{"formula": "Ca2 Ge1 Se4 Sn1", "sg": "P2/m", "case": "-0.75% biaxial strain parallel to (001)", "xc": "r2SCAN meta-GGA", "longest center-to-vertex distance in the Ca coordination polyhedron [Å]": 2.993, "out-of-plane strain ε⊥ for the (001) orientation [%]": 0.647}
{"formula": "Br3 Ca1 K1", "sg": "Cmcm", "xc": "HSE06 hybrid DFT", "longest center-to-vertex distance in the Ca coordination polyhedron [Å]": 2.927}
{"formula": "Ca3SiO", "sg": "Imma", "xc": "r2SCAN meta-GGA", "longest center-to-vertex distance in the Ca coordination polyhedron [Å]": 2.359}
{"formula": "Ba6 Ca2 Sr1 Zn3", "sg": "Cmm2", "case": "-1.5% biaxial strain parallel to (001)", "xc": "r2SCAN meta-GGA", "longest center-to-vertex distance in the Ca coordination polyhedron [Å]": 3.270, "out-of-plane strain ε⊥ for the (001) orientation [%]": 0.834}